First-principles data

LaZn2 (space group P6/mmm); r2SCAN meta-GGA; highest magnetic moment on any atom 0.12 Bohr magnetons; volume magnetization μ_0M 0.07 T; absolute spin polarisation at the Fermi level 26 %
Ti2NbO6 (space group I41/amd); r2SCAN meta-GGA; highest magnetic moment on any atom 0.20 Bohr magnetons; volume magnetization μ_0M 0.00 T; absolute spin polarisation at the Fermi level 0.00 %; energy by which FM order is favored over the best competing order -8 meV per magnetic atom